First-principles data

Compound  Space group  Theory  Volume [Å³/atom]
TiSrC  P42/m  DFT (r2SCAN)  22